Relaxed structures from a DFT study of these cases:
- C on O's site with added H near the interface of amorphous Al2O3 on amorphous InGa3Zn2O8
- C on O's site near the interface of amorphous Al2O3 on amorphous InGa3Zn2O8

They can include metastable forms and reference structures, such as a clean host or a free molecule. Learned potentials proposed many of the starting structures, and made any amorphous part.

A periodic cell (Al52CGa30HIn10O157Zn20, charge +4, net moment 1 μB), relaxed in r2SCAN:
271
Lattice="11 0 0 0 11 0 0 0 25.3497" pbc="T T T"
Ga 8.44 3.798 0.104
O 0.318 10.05 0.198
In 2.47 3.956 0.324
O 7.817 9.283 0.252
Zn 7.493 0.287 0.603
O 9.117 5.437 0.732
Zn 3.631 0.926 0.756
Ga 9.61 9.21 0.776
In -0.001 6.286 1.045
Ga 3.19 7.303 0.993
Ga 5.54 5.06 1.065
O 3.719 5.563 1.07
O 6.451 6.826 1.14
O 5.738 3.168 1.259
O 1.475 7.923 1.291
O 8.948 2.881 1.616
Zn 10.889 2.99 1.604
O 0.338 1.088 1.676
O 2.934 2.483 1.718
Zn 1.325 10.191 1.853
O 9.032 10.641 2.003
O 6.353 0.493 2.142
Zn 8.267 6.506 2.119
O 9.818 7.858 2.138
O 0.666 4.64 2.224
O 4.29 8.119 2.314
O 3.029 10.913 2.432
Ga 6.08 2.192 2.747
Ga 5.702 7.134 3.02
Ga 10.155 0.64 3.124
O 5.56 5.303 3.055
Zn 8.806 3.795 3.308
Ga 3.943 9.621 3.315
In 7.373 10.093 3.27
O 7.301 8.023 3.416
Ga 2.821 1.967 3.454
O 0.29 9.964 3.566
Ga 10.676 8.159 3.715
O 8.706 5.608 3.842
O 4.651 2.272 3.992
O 10.32 2.27 4.018
O 7.314 2.747 3.972
Ga 0.984 4.905 3.967
O 0.916 6.809 4.044
Zn 4.189 4.495 4.056
O 5.435 10.168 4.245
O 2.368 3.628 4.291
O 8.707 0.078 4.672
O 3.107 8.944 4.855
Zn 1.662 10.236 4.918
O 2.711 0.896 5.108
In 7.788 6.854 5.248
O 5.606 7.287 5.225
Ga 7.868 1.676 5.3
Zn 2.368 7.244 5.271
O 9.686 8.086 5.283
O 3.401 5.62 5.495
Ga 4.606 1.244 5.603
O 0.386 4.674 5.722
Ga 5.421 9.059 5.724
Zn 10.569 2.864 5.845
O 6.376 1.026 6.176
Zn 10.636 6.385 6.32
In 9.185 9.84 6.361
O 0.52 10.397 6.52
O 8.823 2.555 6.582
In 2.392 4.066 6.603
O 7.101 9.209 6.594
Zn 4.592 6.448 6.796
O 3.983 2.562 6.872
O 4.629 10.305 6.892
O 6.222 5.267 7.022
O 8.834 6.252 6.998
O 1.259 7.251 7.008
Zn 1.829 0.861 7.058
O 0.931 2.57 7.346
H 8.542 5.376 7.29
Ga 0.745 8.918 7.602
Ga 6.493 10.701 7.665
O 8.446 0.035 8
C 6.281 4.771 8.168
O 3.215 5.27 8.181
O 9.983 8.851 8.207
O 4.395 7.778 8.326
Ga 4.352 1.884 8.537
In 8.054 2.151 8.46
Ga 3.867 9.66 8.502
O 3.084 0.53 8.636
O 7.399 4.28 8.603
O 6.101 1.35 8.772
Zn 2.47 6.999 8.806
O 2.071 9.104 8.818
Ga 0.227 2.544 9.097
Ga 4.628 4.786 9.273
O 0.099 0.667 9.37
O 5.65 9.899 9.379
O 9.524 3.075 9.626
Ga 9.387 7.698 9.575
Ga 9.526 10.621 9.564
O 10.181 6.06 9.782
O 4.219 3.094 9.914
O 7.703 7.047 9.942
O 1.403 3.686 9.965
Zn 8.558 4.938 10.146
In 5.788 7.879 10.058
Zn 1.785 10.921 10.079
O 8.197 0.739 10.448
Zn 6.255 0.383 10.595
O 4.855 6.009 10.621
O 9.703 9.167 10.721
O 2.008 6.759 10.789
Ga 2.77 3.054 11.061
In 0.429 5.183 11.131
O 2.991 9.728 11.1
O 2.314 1.368 11.513
In 9.33 1.897 11.712
Ga 3.515 6.103 11.846
Ga 2.046 8.426 11.91
O 10.6 0.216 12.133
O 5.295 1.016 12.101
O 10.657 3.362 12.088
O 8.208 5.043 12.053
Zn 7.731 6.907 12.059
O 6.039 8.03 12.127
O 3.174 4.345 12.312
Zn 3.743 10.972 12.429
Ga 9.935 9.457 12.655
Ga 1.106 0.942 12.878
O 0.494 8.277 12.912
O 3.251 7.502 12.986
O 8.478 8.375 13.118
O 0.466 5.438 13.2
O 8.259 1.514 13.5
Ga 6.345 1.557 13.542
O 6.323 3.469 13.489
Ga 6.715 8.823 13.648
O 2.151 10.626 13.582
Al 7.864 4.378 13.662
Al 10.967 3.816 13.807
Zn 4.506 4.117 13.755
O 0.946 2.301 14.045
Al 0.644 6.907 14.094
O 6.378 10.551 14.116
O 9.33 3.792 14.544
O 4.622 5.908 14.52
O 9.886 10.195 14.471
O 7.584 5.795 14.712
Al 3.626 7.367 14.782
Ga 9.222 0.839 14.963
O 2.055 6.517 15.1
O 10.359 7.211 15.208
O 6.104 7.899 15.181
O 3.466 9.111 15.186
O 5.52 1.632 15.319
Al 2.152 10.296 15.32
O 3.338 3.601 15.372
Al 5.997 6.07 15.588
O 0.624 4.074 15.666
Al 10.124 8.951 15.715
Al 6.253 0.1 15.783
Al 1.201 2.261 15.846
Al 2.213 4.912 15.832
Al 8.791 6.585 15.823
O 2.295 0.898 16.038
O 10.393 1.804 16.122
O 0.751 9.518 16.141
O 7.954 0.342 16.226
O 8.542 8.355 16.24
Al 4.736 2.938 16.276
Al 9.752 3.558 16.406
O 5.822 4.366 16.469
Al 6.872 8.414 16.801
O 5.685 9.814 16.793
O 9.077 5.183 16.885
O 4.043 7.349 16.908
Al 4.105 9.101 16.856
O 8.084 2.909 17.058
O 6.94 6.516 17.151
Al 7.364 4.511 17.363
O 2.378 5.183 17.546
O 2.914 10.084 17.595
Al 8.01 1.301 17.72
O 4.277 2.074 17.718
O 1.538 2.527 17.723
Al 2.706 0.973 17.913
Al 1.152 9.522 17.92
Al 2.89 6.783 18.134
O 10.399 3.517 18.256
O 1.464 7.801 18.271
O 6.519 0.693 18.418
O 10.395 9.117 18.474
O 1.01 0.21 18.59
Al 10.976 1.781 18.578
Al 1.284 4.203 18.587
O 7.064 8.612 18.555
O 9.411 0.848 18.666
Al 7.408 6.881 18.961
O 7.579 4.785 19.098
Al 9.544 4.989 19.12
O 9.154 6.786 19.065
O 0.325 5.605 19.241
Al 10.856 7.437 19.154
Al 5.096 1.609 19.254
Al 6.448 10.102 19.45
Al 9.529 10.259 19.519
O 3.424 0.872 19.666
O 3.66 6.672 19.689
O 4.83 9.305 19.687
O 2.301 4.047 20.08
O 6.139 6.487 20.134
O 0.632 1.939 20.242
O 5.939 2.937 20.188
O 7.998 10.125 20.363
Al 1.136 0.172 20.506
Al 6.226 4.731 20.551
O 2.212 9.7 20.62
O 5.683 0.45 20.67
Al 5.019 7.803 20.676
Al 3.896 10.446 20.724
O 9.691 4.646 20.844
Al 3.107 5.467 20.827
O 0.149 7.597 20.874
O 10.544 10.474 20.884
Al 1.568 2.942 21.294
Al 0.172 5.749 21.447
Al 6.541 1.778 21.495
O 4.552 4.755 21.588
Al 1.792 8.133 21.592
O 1.91 6.263 21.786
O 6.284 8.558 21.785
O 8.246 2.183 21.884
O 3.714 8.044 21.937
Al 7.689 9.519 22.008
Al 8.763 3.913 22.095
O 7.218 4.819 22.076
O 1.197 0.477 22.306
O 2.942 2.386 22.283
O 0.698 4.022 22.295
Al 10.759 10.238 22.632
O 4.034 10.8 22.581
Al 4.279 3.423 22.728
O 9.243 9.055 22.742
O 5.723 2.435 22.901
O 7.173 0.025 22.964
O 10.28 5.973 23.006
Al 2.67 0.807 23.112
O 0.987 8.936 23.059
Al 8.507 1.307 23.438
Al 6.735 5.712 23.531
Al 9.499 7.442 23.494
Al 4.338 7.993 23.559
Al 5.481 10.749 23.657
O 10.054 0.539 23.849
O 9.335 3.652 23.772
Al 0.042 4.346 23.878
O 5.348 6.642 24.014
O 7.838 7.035 23.955
O 5.462 9.142 24.39
O 4.154 3.548 24.474
O 2.952 8.098 24.672
O 2.204 0.692 24.78
O 7.611 1.911 24.849
Al 5.81 2.623 24.796
O 6.717 4.445 24.818
Al 1.162 8.559 24.789
O 1.13 5.353 24.898
O 10.43 7.842 24.946
O 5.175 0.892 24.969
O 0.542 2.834 24.996
Al 6.7 7.965 25.022
Al 0.441 0.968 25.134

A periodic cell (Al52CGa30HIn10O157Zn20, charge +7), relaxed in r2SCAN:
271
Lattice="11 0 0 0 11 0 0 0 25.3497" pbc="T T T"
Ga 8.351 3.777 0.137
In 2.446 3.915 0.338
O 7.81 9.31 0.276
O 0.327 10.041 0.272
Zn 7.292 0.232 0.533
O 9.081 5.434 0.636
Zn 3.623 0.914 0.768
Ga 9.606 9.236 0.837
Ga 5.528 5.026 1.008
Ga 3.17 7.274 1.033
O 3.695 5.523 1.107
In 10.971 6.271 1.058
O 6.388 6.845 1.053
O 5.736 3.108 1.244
O 1.461 7.912 1.32
O 8.939 2.866 1.611
O 2.965 2.464 1.745
Zn 10.866 2.946 1.659
O 0.399 1.07 1.82
Zn 1.394 10.095 1.905
Zn 8.266 6.521 2.03
O 9.091 10.585 2.115
O 6.351 0.398 2.212
O 0.6 4.62 2.247
O 9.854 7.846 2.159
O 4.271 8.07 2.385
O 3.089 10.872 2.509
Ga 6.13 2.136 2.734
O 5.646 5.252 2.968
Ga 5.735 7.087 2.994
Ga 10.232 0.539 3.24
Zn 8.763 3.81 3.263
O 7.357 7.954 3.314
Ga 4.092 9.62 3.372
In 7.444 10.051 3.353
Ga 2.84 1.837 3.458
O 8.867 5.61 3.724
Ga 10.745 8.133 3.724
O 0.423 9.906 3.659
Zn 4.171 4.338 3.762
O 7.343 2.729 3.949
O 4.675 2.221 3.962
Ga 0.98 4.912 3.964
O 1.006 6.812 4.028
O 10.133 2.136 4.235
O 2.296 3.516 4.234
O 5.579 9.976 4.377
O 8.799 10.932 4.792
O 3.314 8.912 4.988
Zn 1.805 10.195 5.001
In 7.955 6.817 5.115
O 2.79 0.87 5.155
Ga 8.168 1.722 5.215
O 3.519 5.534 5.193
Zn 2.521 7.184 5.179
O 5.833 7.177 5.258
O 9.753 8.079 5.305
Ga 4.756 1.236 5.613
O 0.474 4.731 5.75
Ga 5.243 8.906 5.914
O 6.598 1.079 6.045
Zn 10.66 2.946 5.994
In 2.507 4 6.399
Zn 10.758 6.471 6.414
Zn 4.947 5.892 6.455
In 9.337 9.787 6.496
O 8.864 2.736 6.586
O 0.704 10.447 6.62
O 4.113 2.586 6.818
O 8.899 6.108 6.894
O 1.454 7.359 6.933
O 7.126 9.146 6.909
O 4.755 10.589 6.856
H 8.711 5.163 7.005
Zn 1.96 0.93 7.14
O 6.422 4.871 7.301
O 1.132 2.657 7.428
Ga 6.665 10.932 7.534
O 4.644 8.067 7.653
Ga 0.992 8.99 7.694
O 3.43 5.325 7.784
O 8.683 0.109 8.034
O 10.246 8.686 8.161
Zn 2.916 7.2 8.35
Ga 4.516 2.05 8.511
In 8.228 2.381 8.496
Ga 4.059 9.926 8.488
C 6.573 4.933 8.559
O 6.251 1.448 8.697
In 6.502 8.037 8.702
O 3.248 0.684 8.771
O 2.39 9.154 8.87
Ga 0.527 2.727 9.25
O 7.315 4.185 9.229
O 5.838 5.834 9.24
O 9.848 3.376 9.333
Ga 4.109 5.032 9.439
O 5.763 9.944 9.362
O 0.386 0.816 9.52
Ga 9.784 7.809 9.741
Ga 9.736 10.908 9.665
O 8.018 7.355 9.804
O 4.348 3.28 9.866
O 1.669 3.896 10.188
O 10.698 6.317 10.239
O 3.3 6.463 10.254
Zn 2.069 10.995 10.311
O 8.327 1.016 10.377
Zn 6.396 0.506 10.5
Zn 9.525 4.731 10.731
O 9.905 9.39 10.709
Ga 3.044 3.13 11.223
In 1.391 5.782 11.301
O 3.067 9.815 11.539
O 2.45 1.506 11.673
Zn 7.574 6.95 11.683
O 5.44 1.275 11.963
In 9.19 1.865 12.012
O 10.419 3.415 12.013
O 8.222 5.213 12.059
Ga 4.092 6.643 12.052
O 3.555 4.674 12.153
O 5.673 7.49 12.217
O 10.534 0.314 12.275
Zn 4.317 10.814 12.549
O 2.462 7.187 12.644
O 8.114 8.567 12.722
Ga 9.812 9.496 12.667
Ga 1.109 1.077 12.886
Ga 2.123 9.047 12.95
O 0.323 8.397 13.111
O 0.486 5.417 13.177
Ga 6.217 1.922 13.508
O 6.249 3.75 13.521
O 7.995 1.388 13.606
Al 7.829 4.592 13.643
Ga 6.47 8.615 13.584
Al 10.825 3.876 13.715
O 1.816 10.715 13.799
Zn 4.379 4.33 13.868
O 5.739 10.309 13.889
O 0.881 2.46 14.002
Al 0.606 6.896 14.091
O 9.208 3.814 14.495
O 9.57 10.084 14.472
O 4.496 6.128 14.62
O 3.063 8.937 14.717
O 7.532 5.897 14.761
Ga 9.004 0.72 15.037
O 5.322 1.627 15.166
O 10.246 7.123 15.185
O 6.097 7.929 15.245
O 3.247 3.664 15.347
O 1.915 6.486 15.255
Al 3.456 7.371 15.323
Al 2.093 10.283 15.531
Al 5.912 10.983 15.548
Al 5.968 6.105 15.621
Al 10.029 8.867 15.66
Al 0.999 2.246 15.814
O 0.446 4.05 15.764
Al 2.033 4.853 15.89
Al 8.724 6.555 15.935
O 2.187 0.985 16.043
O 10.221 1.748 16.019
O 7.603 0.221 16.142
O 0.568 9.531 16.177
Al 4.608 2.927 16.252
Al 9.592 3.491 16.402
O 5.715 4.355 16.419
O 8.511 8.307 16.369
O 5.452 9.803 16.745
Al 6.81 8.496 16.82
O 8.901 5.098 16.936
O 7.904 2.789 17.01
O 3.829 7.537 17.086
O 6.792 6.516 17.208
Al 7.217 4.398 17.391
O 2.74 10.093 17.372
O 2.359 5.116 17.582
Al 7.787 1.164 17.683
O 4.206 2.057 17.709
O 1.376 2.519 17.745
Al 4.157 9.182 17.727
Al 2.569 1.044 17.898
Al 0.947 9.511 17.935
Al 2.671 6.732 18.209
O 10.2 3.421 18.272
O 1.362 7.853 18.363
O 6.388 0.565 18.523
O 9.288 0.772 18.541
Al 1.096 4.199 18.535
O 10.258 9.07 18.54
O 0.9 0.187 18.61
Al 10.823 1.752 18.618
O 6.865 8.607 18.591
O 0.108 5.647 18.817
Al 7.238 6.859 18.982
O 7.45 4.679 19.121
Al 9.41 4.981 19.064
O 8.96 6.773 19.157
Al 10.691 7.392 19.165
Al 5.016 1.531 19.274
O 4.545 9.255 19.478
Al 9.45 10.276 19.523
O 3.304 0.819 19.621
O 3.49 6.651 19.742
Al 6.361 9.988 19.684
O 2.006 4.123 20.113
O 5.979 6.393 20.141
O 0.49 1.9 20.278
O 5.885 2.787 20.257
O 7.968 10.265 20.399
Al 1.038 0.151 20.525
Al 6.13 4.606 20.548
Al 4.858 7.722 20.592
O 2.107 9.678 20.645
O 5.474 0.321 20.717
O 9.738 4.665 20.809
Al 3.766 10.439 20.774
Al 2.983 5.415 20.883
O 0.094 7.436 20.887
O 10.469 10.423 20.904
Al 1.414 2.927 21.316
O 6.217 8.759 21.306
O 4.439 4.635 21.526
Al 6.521 1.572 21.588
Al 0.114 5.712 21.632
Al 1.704 8.107 21.605
O 8.223 2.166 21.877
O 1.869 6.246 21.932
O 3.673 8.099 21.908
Al 8.732 3.914 22.016
O 7.176 4.784 22.047
Al 7.63 9.569 21.992
O 1.093 0.462 22.332
O 2.83 2.366 22.258
O 0.608 3.987 22.398
O 3.89 10.779 22.633
Al 4.212 3.344 22.714
Al 10.673 10.235 22.662
O 9.146 9.043 22.766
O 6.992 0.032 22.87
O 5.653 2.36 22.922
Al 2.556 0.815 23.136
O 10.122 5.891 23.116
O 0.9 8.907 23.074
Al 8.693 1.619 23.526
Al 6.644 5.676 23.485
Al 9.403 7.43 23.536
Al 4.231 7.875 23.547
Al 5.377 10.702 23.625
O 9.271 3.477 23.752
O 5.146 6.444 23.812
O 10.035 0.534 23.935
O 7.696 7.063 23.886
Al 10.962 4.265 23.983
O 5.464 9.025 24.234
O 4.092 3.445 24.479
O 2.91 8.074 24.703
O 2.174 0.698 24.825
Al 5.763 2.553 24.785
O 6.67 4.436 24.806
Al 1.117 8.547 24.806
O 7.563 1.898 24.868
O 1.082 5.302 24.934
O 5.2 0.772 25.029
O 10.37 7.852 24.968
Al 6.719 8.02 25.043
O 0.476 2.785 25.072
Al 0.425 0.922 25.232

A periodic cell (Al52CGa30HIn10O157Zn20, charge +7), relaxed in r2SCAN:
271
Lattice="11 0 0 0 11 0 0 0 25.3497" pbc="T T T"
Ga 8.353 3.764 0.104
O 7.742 9.293 0.228
O 0.265 10.037 0.209
In 2.446 3.907 0.264
Zn 7.278 0.244 0.55
O 9.06 5.424 0.613
Zn 3.59 0.864 0.756
Ga 9.533 9.219 0.795
Ga 3.115 7.29 0.926
Ga 5.471 5.017 0.98
O 3.677 5.556 0.973
In 10.937 6.279 1.023
O 6.436 6.813 1.021
O 5.71 3.156 1.234
O 1.405 7.881 1.238
O 8.893 2.887 1.626
Zn 10.847 2.974 1.607
O 0.263 1.069 1.697
O 2.871 2.456 1.701
Zn 1.27 10.189 1.87
Zn 8.25 6.437 2.065
O 9.745 7.836 2.149
O 8.955 10.588 2.078
O 6.281 0.508 2.201
O 4.214 8.139 2.238
O 0.476 4.655 2.292
O 2.993 10.854 2.421
Ga 5.682 7.165 2.739
Ga 6.057 2.233 2.758
O 5.471 5.372 3.015
Ga 10.083 0.635 3.143
Zn 8.794 3.778 3.325
Ga 3.909 9.595 3.342
In 7.293 10.116 3.342
Ga 2.796 2.105 3.468
O 7.131 8.021 3.467
O 0.236 9.949 3.599
Ga 10.604 8.154 3.734
O 8.634 5.61 3.8
O 4.62 2.385 3.998
O 7.267 2.789 4.013
Ga 0.886 4.938 4.005
O 10.246 2.262 4.075
Zn 4.151 4.65 4.146
O 0.868 6.833 4.109
O 2.344 3.755 4.298
O 5.384 10.069 4.335
O 8.617 0.138 4.737
O 3.058 8.932 4.882
Zn 1.65 10.286 4.894
O 2.709 0.949 5.082
In 7.683 6.824 5.211
Zn 2.352 7.231 5.33
O 9.574 8.087 5.303
Ga 7.787 1.741 5.375
Ga 4.553 1.365 5.587
O 3.409 5.639 5.717
O 5.639 7.172 5.721
O 0.318 4.699 5.779
Zn 10.483 2.879 5.888
Ga 5.336 8.987 5.855
O 6.268 1.075 6.208
Zn 10.53 6.429 6.341
In 9.088 9.865 6.367
O 0.526 10.547 6.503
O 8.685 2.709 6.673
In 2.294 4.153 6.731
O 7.061 9.285 6.651
O 3.863 2.594 6.905
H 8.583 5.007 6.869
O 8.704 5.971 6.893
O 1.144 7.361 7
Zn 1.935 0.926 7.087
O 4.567 10.241 7.052
Zn 4.556 6.312 7.171
O 0.892 2.582 7.342
Ga 0.705 9.063 7.543
Ga 6.407 10.719 7.694
O 8.439 0.094 8.018
O 9.949 8.921 8.184
O 5.859 5.313 8.304
O 2.934 5.349 8.426
O 4.254 7.819 8.518
Ga 4.391 2.016 8.567
In 8.034 2.139 8.585
Ga 3.857 9.708 8.748
O 3.115 0.685 8.779
O 6.056 1.294 8.82
Zn 2.272 7.177 8.759
O 1.97 9.263 8.817
Ga 0.246 2.6 9.08
C 5.882 4.322 9.053
O 0.068 0.751 9.478
O 4.78 3.683 9.455
O 7.003 3.866 9.5
O 5.748 9.818 9.476
Ga 9.461 7.769 9.579
Ga 9.525 10.65 9.561
O 9.567 3.139 9.656
O 10.248 6.117 9.68
In 5.872 7.726 9.89
O 1.46 3.703 9.983
Zn 8.593 4.981 10.001
O 7.811 7.023 9.964
Zn 1.761 10.935 10.142
Ga 3.385 5.085 10.243
O 8.245 0.795 10.477
Zn 6.311 0.321 10.641
O 2.057 6.68 10.74
O 9.753 9.203 10.734
O 4.843 6.096 10.856
O 3.104 9.659 11.026
In 0.377 5.399 11.194
O 2.226 1.201 11.633
In 9.479 1.9 11.715
Ga 1.886 2.952 11.653
O 3.218 4.163 11.937
Ga 2.272 8.249 11.876
O 8.525 4.982 12.009
Zn 8.035 6.839 12.039
O 5.331 0.962 12.117
O 10.991 3.341 12.072
O 6.255 7.877 12.187
O 10.628 0.173 12.261
Zn 3.808 10.87 12.47
Ga 4.85 6.743 12.561
Ga 10.084 9.396 12.735
O 0.654 8.216 12.861
Ga 1.151 0.681 13.112
O 8.644 8.283 13.122
O 3.527 7.835 13.159
O 0.516 5.479 13.264
O 6.412 3.465 13.361
Ga 6.431 1.547 13.495
O 8.35 1.524 13.457
Zn 4.492 3.981 13.459
Al 7.973 4.335 13.585
O 2.322 10.49 13.716
Ga 6.949 8.749 13.751
Al 0.078 3.845 13.882
O 1.079 2.284 13.995
O 6.532 10.466 14.066
O 4.819 5.853 14.196
Al 0.791 6.962 14.178
O 9.416 3.77 14.501
O 7.707 5.809 14.58
O 9.95 10.104 14.563
Ga 9.253 0.76 14.935
Al 3.826 7.588 15.021
O 2.282 6.555 15.072
O 6.026 7.793 15.123
O 5.574 1.557 15.227
O 3.488 3.648 15.179
O 10.519 7.229 15.334
Al 6.12 5.958 15.454
O 3.729 9.266 15.454
Al 2.371 10.325 15.509
O 0.777 4.084 15.615
Al 6.295 0.012 15.731
Al 1.206 2.271 15.84
Al 2.37 4.913 15.753
Al 8.913 6.547 15.753
O 2.382 1.01 16.02
O 10.423 1.81 16.02
Al 10.198 8.957 15.969
O 8.507 8.282 16.121
O 0.884 9.544 16.131
O 7.983 0.326 16.189
Al 4.794 2.892 16.154
O 5.879 4.33 16.301
Al 9.674 3.471 16.408
O 9.06 5.132 16.823
Al 6.882 8.291 16.813
O 5.832 9.741 16.797
O 8.027 2.869 17.014
O 4.105 7.385 16.972
O 6.919 6.429 17.098
Al 7.343 4.493 17.332
Al 4.252 9.169 17.306
O 2.543 5.126 17.475
O 2.917 10.23 17.578
Al 7.97 1.26 17.7
O 4.324 2.132 17.66
O 1.526 2.544 17.722
Al 2.734 1.078 17.901
Al 1.221 9.568 17.901
Al 2.886 6.75 18.094
O 10.331 3.445 18.202
O 10.353 9.085 18.186
O 1.537 7.866 18.267
O 6.501 0.643 18.39
Al 1.299 4.235 18.452
O 0.972 0.219 18.585
O 9.426 0.83 18.564
Al 10.956 1.783 18.591
O 7.058 8.49 18.569
O 0.273 5.646 18.712
Al 9.579 4.997 18.998
Al 7.394 6.778 18.98
O 9.138 6.784 19.042
Al 10.868 7.382 19.01
O 7.58 4.761 19.068
Al 5.136 1.579 19.199
O 4.679 9.26 19.323
Al 9.564 10.239 19.371
Al 6.447 9.95 19.524
O 3.417 0.931 19.622
O 3.594 6.648 19.681
O 2.12 4.148 20.071
O 6.071 6.402 20.111
O 5.971 2.846 20.197
O 0.571 1.916 20.262
O 8.068 10.232 20.251
Al 1.113 0.158 20.477
Al 6.191 4.641 20.532
Al 4.94 7.77 20.474
O 5.614 0.343 20.599
O 2.215 9.705 20.561
Al 3.887 10.462 20.631
O 9.823 4.691 20.747
O 0.213 7.46 20.743
O 10.576 10.319 20.768
Al 3.069 5.46 20.852
O 6.275 8.793 21.246
Al 1.48 2.973 21.271
Al 6.579 1.618 21.507
O 4.509 4.668 21.54
Al 1.786 8.134 21.528
Al 0.185 5.754 21.575
O 8.27 2.212 21.806
O 3.745 8.09 21.827
O 1.931 6.271 21.89
Al 7.688 9.613 21.872
Al 8.806 3.95 21.973
O 7.238 4.809 22.017
O 2.849 2.371 22.241
O 1.12 0.417 22.278
O 0.657 4.021 22.354
O 3.966 10.821 22.522
Al 10.7 10.214 22.561
Al 4.242 3.332 22.672
O 9.176 9.053 22.672
O 7.094 0.094 22.797
O 5.682 2.345 22.869
O 10.16 5.926 23.03
O 0.903 8.877 23
Al 2.588 0.786 23.071
Al 8.645 1.572 23.449
Al 6.679 5.683 23.458
Al 9.425 7.452 23.466
Al 4.255 7.965 23.487
Al 5.434 10.786 23.548
O 9.283 3.502 23.715
O 10.037 0.541 23.825
O 7.747 7.056 23.835
Al 10.974 4.269 23.931
O 5.271 6.609 23.896
O 5.478 9.117 24.157
O 4.119 3.467 24.433
O 2.899 8.124 24.62
O 2.164 0.685 24.759
O 7.57 1.904 24.84
Al 5.772 2.572 24.756
O 6.656 4.43 24.764
Al 1.084 8.557 24.752
O 1.065 5.303 24.915
O 10.336 7.856 24.93
Al 6.668 7.988 24.916
O 5.187 0.811 24.987
O 0.482 2.796 25.017
Al 0.396 0.925 25.136
